Computed values

cubic Fr<sub>2</sub>Se (space group Fm-3m, cubic), (110) slab, d<sub>slab</sub> = 11.9 Å
functional: HSE
mean distance to the nearest neighbour: 3.625 Å
distance between the film's outermost nuclei: 9.244 Å
shortest distance between two atoms: 3.581 Å

orthorhombic TaW<sub>5</sub>Mo<sub>6</sub> (space group Immm, orthorhombic), neutral Mo vacancy (V<sub>Mo</sub>) (next to 2 Ta and 6 W), 24-atom supercell
functional: HSE12
density of states within about 0.4 eV of the Fermi level: 0.351 states/eV per atom

orthorhombic Ti<sub>4</sub>FeNi (space group Cmmm, orthorhombic), (010) slab, d<sub>slab</sub> = 14.3 Å
functional: PBEsol+DMFT
largest lasting moment of a d shell in the paramagnet: 0.453 μB
largest instantaneous moment of a d shell: 1.753 μB
mass enhancement of the quasiparticles: 1.360

La2PdO2 (space group I4/mmm), (100) surface, 3.9 Å film
functional: HSE
computed smallest direct gap: 1.670 eV

monoclinic Se<sub>2</sub>O (space group C2, monoclinic)
functional: HSE
median energy of the optical transitions: 4.455 eV

Sr8AuAs5 (space group I-4), neutral As vacancy (site 2 of 2), 28-atom cell, from the pure elements
functional: MACE-MPA-0+D3(BJ) (machine-learned potential)
formation energy: 2.77 eV

trigonal HfZrVS<sub>6</sub> (space group P312, trigonal)
functional: DFT-LDA
density of states within about 0.2 eV of the Fermi level: 0.544 states/eV per atom
spin polarisation near the Fermi level: 95.28 %
largest spin moment on one atom: 0.945 μB

monoclinic PtCuZn<sub>3</sub> (space group C2/c, monoclinic), (001) slab, d<sub>slab</sub> = 6.5 Å
functional: HSE
work function: 4.60 eV

hexagonal Au<sub>2</sub>Cu (space group P-62m, hexagonal), (10-10) slab, d<sub>slab</sub> = 19.5 Å
functional: r2SCAN+D3(BJ)
work function: 4.90 eV

monoclinic In<sub>5</sub>GaP<sub>3</sub>As<sub>3</sub> (space group Pm, monoclinic), Al substitutional on In (Al<sub>In</sub>) (site 2 of 5), sublattice concentration 1/10
functional: SevenNet-l3i5 (machine-learned potential)
substitution energy: -0.72 eV

tetragonal ordered ZnTe<sub>0.75</sub>Se<sub>0.25</sub> (space group I4mm, tetragonal)
functional: r2SCAN+rVV10
volume: 26.4 Å³/atom

monoclinic ordered Mg<sub>0.2</sub>Cd<sub>0.4</sub>Hg<sub>0.4</sub>Te (space group Cm, monoclinic), Au substitutional on Hg (Au<sub>Hg</sub>) (site 1 of 2), sublattice concentration 1/6
functional: r2SCAN+D3(BJ)-ATM
substitution energy: 0.94 eV

SrSnS2 (space group Cm), (010) surface, 8.8 Å film
functional: GGA-PBEsol
electron affinity: 2.99 eV

orthorhombic Cu<sub>2</sub>Zn<sub>3</sub> (space group Fdd2, orthorhombic), (010) slab, d<sub>slab</sub> = 9.2 Å
functional: HSEsol
computed band gap: 0.00 eV

tetragonal CrAg<sub>8</sub> (space group I4/mmm, tetragonal)
functional: PET-OMat-S (machine-learned potential)
shear modulus (Hill average): 23.66 GPa
Young's modulus (Hill average): 64.86 GPa
elastic constant C11: 126.8 GPa
elastic constant C12: 49.26 GPa
elastic constant C13: 74.58 GPa
elastic constant C33: 102.8 GPa

Nb8NiPt3 (space group I4mm)
functional: MACE-MPA-0 (machine-learned potential)
formation energy: -0.34 eV/atom